Calculated properties

trigonal Hf3Ti2Se9Te in #156, V_Hf^× (site 1 of 3), 45-atom cell, from the pure elements by PET-OMAD-S (machine-learned potential) (remark: doubtful: it includes the strain energy of another functional's geometry) -> ΔE_f 6.94 eV
tetragonal Ba-Pd-Au-Ga compound Ba2PdAu3Ga4 in #115, V_Ba^×, 30-atom cell, from the pure elements by DFT (PBEsol) -> ΔE_f 3.35 eV